Q: What does rev-vdW-DF2 give for rhombohedral Ag5Sb2 (R-3m, No. 166)?
A: The magnetization M is 0.00 μB per atom.

Q: What does r²SCANh give for rhombohedral Ge2SeS (R3m, No. 160)?
A: The magnetization M is 0.00 μB per atom.

Q: What does r²SCAN+rVV10 give for trigonal TlHf3S6 (P-3m1, No. 164)?
A: The magnetization M is 0.00 μB per atom.

Task: estimate the r²SCAN+D4 result for rhombohedral GeSiSb (R-3m, No. 166).
Answer: magnetization M 0.00 μB per atom

Q: What does r²SCAN give for Sr2La2Ge2O9 (P21/c)?
A: The magnetization M is 0.00 μB per atom.

Q: What does HSE give for tetragonal Gd2Y2O4TeF2 (I4/mmm, No. 139)?
A: The magnetization M is 0.00 μB per atom.

Q: What does r²SCAN+rVV10 give for tetragonal AgHgCdInS4 (I-4, No. 82)?
A: The magnetization M is 0.00 μB per atom.

Q: What does r²SCAN give for Tm7S9 (R-3) (remark: 4f moments left out)?
A: The magnetization M is 0.00 μB per atom.